DFT results

Task: estimate the r²SCAN result for La3Y3MgS8 in R-3m.
Answer: mean interband ε″ (800–2500 nm) 1.5

Task: estimate the r²SCAN result for V5Al3 in I4/mmm, No. 139.
Answer: mean interband ε″ (800–2500 nm) 40

Task: estimate the r²SCAN result for FeZn2Ga in I4/mmm, No. 139.
Answer: mean interband ε″ (800–2500 nm) 35

Task: estimate the r²SCAN result for BaMg4Au4 in P42/nmc, No. 137.
Answer: mean interband ε″ (800–2500 nm) 45

Task: estimate the r²SCAN result for La2Rh3Ga in R-3m, No. 166.
Answer: mean interband ε″ (800–2500 nm) 33

Q: What does r²SCAN give for Ti2Co2Au in P4/mbm, No. 127?
A: The mean interband ε″ (800–2500 nm) is 43.

Q: What does r²SCAN give for Pd3Bi2S2 in C2/m, No. 12?
A: The mean interband ε″ (800–2500 nm) is 27.

Task: estimate the r²SCAN result for Ag4Au4Al in I4/mmm, No. 139.
Answer: mean interband ε″ (800–2500 nm) 33

Q: What does r²SCAN give for Zr2RuAl3 in P63/mmc, No. 194?
A: The mean interband ε″ (800–2500 nm) is 36.

Q: What does r²SCAN give for La2Pt3GeSi4 in P-4m2, No. 115?
A: The mean interband ε″ (800–2500 nm) is 34.

Q: What does r²SCAN give for ScMn4P2 in P42/mnm, No. 136?
A: The mean interband ε″ (800–2500 nm) is 32.

Task: estimate the r²SCAN result for Ti3SnB in P63/mmc.
Answer: mean interband ε″ (800–2500 nm) 35

Q: What does r²SCAN give for MgIr2Sn in P4/mmm, No. 123?
A: The mean interband ε″ (800–2500 nm) is 28.

Q: What does r²SCAN give for Y2Ru2In3 in C2/m, No. 12?
A: The mean interband ε″ (800–2500 nm) is 35.

Task: estimate the r²SCAN result for Hf3CoRu2 in P4/mmm, No. 123.
Answer: mean interband ε″ (800–2500 nm) 18

Task: estimate the r²SCAN result for HfIn3 in I4/mmm, No. 139.
Answer: mean interband ε″ (800–2500 nm) 17

Q: What does r²SCAN give for Nb2GaSb3 in P-4m2, No. 115?
A: The mean interband ε″ (800–2500 nm) is 16.

Q: What does r²SCAN give for Mg3Ag4 in I4/mmm, No. 139?
A: The mean interband ε″ (800–2500 nm) is 17.

Task: estimate the r²SCAN+rVV10 result for La3YBi5 in P63/mcm, No. 193.
Answer: mean interband ε″ (800–2500 nm) 16

Q: What does r²SCAN give for Mg2Rh3Ir3B4 in Pm?
A: The mean interband ε″ (800–2500 nm) is 18.

Q: What does r²SCAN give for Ag4AuZn3 in Pmm2, No. 25?
A: The mean interband ε″ (800–2500 nm) is 32.

Q: What does r²SCAN give for RbLi4Ag3F12 in Im-3?
A: The mean interband ε″ (800–2500 nm) is 0.03.

Q: What does r²SCAN give for TaNb2In in P4/mmm, No. 123?
A: The mean interband ε″ (800–2500 nm) is 36.

Task: estimate the r²SCAN result for ScHf2AlC in P4/mmm, No. 123.
Answer: mean interband ε″ (800–2500 nm) 4.9